the reactant complex of the gas-phase protolysis Co(tmeda)Cl2 + (CH3)2NNH2 → Co(CH3N(CH3)NH)(tmeda)Cl + HCl, quartet; tmeda: tetramethylethylenediamine by ωB97X-D3(BJ) => relative entropy at 298 K and 1 bar (vs. separated reactants) -196.6 J/(mol K), sum of Hirshfeld atomic charges Σq over the fragment from reactant 1 -0.11 e, spin density summed over the first reactant's atoms 2.94
the reactant complex of the gas-phase insertion RhCl(CO)2 + SiHCl → Rh(SiHCl2)(CO)2, singlet by ωB97X-D3(BJ) => relative entropy at 298 K and 1 bar (vs. separated reactants) -173.1 J/(mol K), Rh···H separation in the additional bonding contact between the reactants 1.70 Å, Mayer bond order for the additional inter-reactant Rh-H bond 0.44, sum of Hirshfeld atomic charges Σq over the fragment from reactant 1 0.09 e